[DFT (PBEsol)] FeCo2InN (space group P2/m), Cr_Co center, 1 in every 12 substituted: substitutional energy = -0.2 eV